Computed values

| formula | space group | system | method | remark | result |
|---|---|---|---|---|---|
| Mg3Zn2Sn(110) slab | P4/mmm | film 7.0 angstroms in thickness | r²SCAN | - | mean distance to the nearest neighbour 2.889 Å; distance between the film's outermost nuclei 5.017 Å; shortest distance between two atoms 2.758 Å |
| Ta4Pd(010) slab | Fmmm | film 9.0 angstroms in thickness | OFR2 | doubtful: it includes the strain energy of another functional's geometry | surface energy 2.40 J/m² |
| MgCu5 | F-43m | - | r²SCAN | - | lattice constant a 6.782 Å |
| HfNb2Mo3N6 | P312 | point defect Ta_Nb (site 2 of 2), on 1 of 6 sublattice sites | r²SCAN | - | lattice constant a 5.039 Å; lattice constant c 5.759 Å; mean distance from the doped site to its 6 nearest neighbours 2.196 Å; change in volume per atom -0.011 % |
| lead(II) oxide | P212121 | point defect In_Pb (site 2 of 2), on 1 of 16 sublattice sites | r²SCAN | - | net spin moment of the cell 1 μB; largest spin moment on one atom 0.118 μB |
| Mo5Cr3N8 | P3m1 | point defect S_N (site 7 of 8), S doping level: 12.5% | r²SCAN+rVV10 | - | density of states within about 0.4 eV of the Fermi level 0.585 states/eV per atom |
| Sc2SbBi | P63/mmc | - | HSE03 | - | elastic constant C33 112.5 GPa; elastic constant C44 55.82 GPa; Poisson's ratio (Hill average) 0.255 |
| potassium manganese fluoride(001) slab | P21/m | film 8.8 angstroms in thickness | HSEsol | not the ground state | largest spin moment on one atom 4.436 μB |
| CsLaTe2 | R3m | (11-20) surface, 4.7 Å film | PBEsol+D3(BJ) | - | calculated band gap 2.29 eV |
| Mg2Hf2ZnCd3 | Fmmm | - | GGA-PBEsol | - | volume 19.5 Å³ per atom |
| Sr6Rh2Ag(11-20) slab | P-31m | film 11.0 angstroms in thickness | HSE | - | calculated band gap 0.00 eV |
| Sr3Ca2Al5Sn | P-6m2 | - | r²SCAN | - | formation energy -0.39 eV per atom |
| Nb6PtAg | Pm-3 | Au substituting for Ag, 1 in 4 | r²SCAN | - | substitution energy -1.24 eV |
| Mo3B2 | P4/mbm | Li substituting for Mo (12-fold site), 1 in 18 | r²SCAN | - | density of states within about 0.4 eV of the Fermi level 0.444 states/eV per atom |
| Mo2V2S3Se5 | Pm | - | MVS | doubtful: a missing or small moment may come from starting with too little spin, or none | density of states within about 0.4 eV of the Fermi level 0.490 states/eV per atom |
| BaRhCu2(11-20) slab | R-3m | film 8.5 angstroms in thickness | SCAN+rVV10 | doubtful: it includes the strain energy of another functional's geometry | surface energy 1.24 J/m² |
| zinc diphosphide | Pna21 | point defect Sn_P (site 1 of 2), on 1 of 16 sublattice sites | DFT-LDA | doubtful | net spin moment of the cell 0.000 μB; largest spin moment on one atom 0.000 μB |
| CoGaGe | F-43m | (110) surface, 11.8 Å film | BEEF-vdW | doubtful: it includes the strain energy of another functional's geometry | surface energy 1.09 J/m² |
| MgAg3In3 | R-3 | (10-11) surface, 12.7 Å film | HSE | - | work function 4.03 eV |
| Hf2Pd3In | P-3m1 | (10-10) surface, 4.0 Å film | HSE | doubtful: it includes the strain energy of another functional's geometry | surface energy 1.58 J/m² |
| MgNi5P2 | Immm | - | GGA-PBEsol | - | elastic Debye temperature 462.6 K |
| Ir7Al | Fm-3m | point defect Ir_Al⁰, 32-atom host supercell, Al-rich regime | rev-vdW-DF2 | doubtful: it includes the strain energy of another functional's geometry | formation energy 2.18 eV |
| Hf2ZrTiIr8Zn4 | Imm2 | - | r²SCAN | - | density of states within about 0.4 eV of the Fermi level 0.331 states/eV per atom; energy of mixing from HfTiIr4Zn2 and HfZrIr4Zn2 in the I-4m2 structure 3.463 meV/atom |
| TaGeSb(100) slab | P4/nmm | film 7.4 angstroms in thickness | GGA-PBEsol | - | work function 4.46 eV |